Calculated properties

r2SCAN+rVV10 gives the ligand transfer F* + SiF2Cl2 → Cl* + SiF3Cl, which hands Cl to a top Si atom (originally bonded to 3 O and 1 F) on α-cristobalite SiO2(101) with 4.9 F per nm² (1.63 nm² cell) a chlorine-silicon distance in the transition-state geometry, for the bond that forms of 2.29 Å, a silicon-fluorine distance in the transition-state geometry, for the bond that forms of 1.80 Å, an interatomic Si-Cl distance in the activated complex (bond cleaved by the reaction) of 2.32 Å, an interatomic F-Si distance in the activated complex (bond cleaved by the reaction) of 1.86 Å and a lower bound on the imaginary frequency of the first-order saddle point of 137 cm-1.
r2SCAN meta-GGA gives In_Si–Fe_i in diamond cubic silicon (net spin 4 μB at charge +1 and 3 μB at charge 0) (remark: one charge would lose its carrier to a band) a generalized coordinate change ΔQ, charge states +1/0 of 1.16 amu^½ Å and a ΔR_max between charge states +1 and 0 of 0.08 Å.
PBE0-D3(BJ) on r2SCAN+rVV10 geometries gives the reaction B-O + HBr → B-Br + H-O of one molecule with one B-O bond in Si28B6P4O75 model of BPSG with three B and two P for every 14 Si (at one 1.38 Å bond picked as typical, with the attacked B bonded to 3 O, and the leaving O to 1 B and 1 P at an angle of 142° to the bond) (remark: the glass is a bond-switching model) a computed band gap at Γ of the host cell before the molecule is added of 7.81 eV, a computed Γ–Γ gap of the periodic cell at the reactant-complex geometry of 7.23 eV and a computed HOMO–LUMO gap of the product cell at Γ of 7.17 eV.
optB88-vdW//rev-vdW-DF2 gives CH3OH* dissociation to CH2OH* and H* on the Ir(211) surface at a Cp precoverage of 1.6 nm⁻² (1.82 nm² cell) (remark: the same calculation in rev-vdW-DF2 missed its lab check on clean surfaces' barriers) an activation energy from the adsorbed reactant of 0.57 eV, a reverse barrier referenced to the products adsorbed separately of 1.21 eV and an apparent activation barrier, referenced to the gas-phase reactant of -0.26 eV.
binary-encounter-Bethe (BEB) theory on G0W0 levels//ωB97X-D3(BJ) gives gaseous HfHF2 (name: difluorohydridohafnium) (remark: not checked against measurements) a k_ion (Maxwellian electrons, k_BT = 2 eV) of 3.3e-16 m³/s, a k_ion (Maxwellian electrons, k_BT = 3 eV) of 2e-15 m³/s, a k_ion (Maxwellian electrons, k_BT = 5 eV) of 1.1e-14 m³/s and a k_ion (Maxwellian electrons, k_BT = 10 eV) of 5.1e-14 m³/s.
rev-vdW-DF2//r2SCAN+rVV10 predicts that the ligand transfer F* + SiHCl(CH3)2 → Cl* + SiHF(CH3)2, which hands Cl to a top Hf atom (originally bonded to 5 F and 1 O) on amorphous-phase HfO2, θ(F) = 6.7 nm⁻² (1.19 nm² cell) (remark: not checked against measurements; one patch of a glass that a learned potential made; the surface is metastable, as it has a lower form) has a ΔE_min of the bound states found relative to the separated reactants of -1.08 eV and a reaction energy from the most strongly bound state found to the separated products of 0.98 eV.
PBE0-D3(BJ)/SMD//B3LYP-D4 gives the aqueous oxidation of the Si-H bond of SiH(SiH3)2-H (a cluster model of silicon) by HOCl (3 further explicit waters, etchant at 1 mol/L, one-step oxidation) (remark: this method missed its lab check) a Gibbs energy of the transition state relative to the separated reactants (Si-O forms, H-O forms, Si-H breaks, O-Cl breaks and H transfer, 25 °C) of 110.8 kJ/mol.
rev-vdW-DF2 predicts that an ordered monolayer of the silanetriol C6H7F9O3Si (O-H* + R-Si(OH)3 → O-Si(OH)2R* + H2O, R = 1H,1H,2H,2H-perfluorohexyl) on hexagonal 4H-SiC(0001) with one OH per top-layer Si (2.44 molecules per nm², 1 per cell) (remark: this kind of calculation missed its lab check; on the hexagonally stacked one of this polytype's two terraces; such tilts were far too large; the silanes aren't cross-linked) has a cant angle of the chains from the surface normal of 56 °.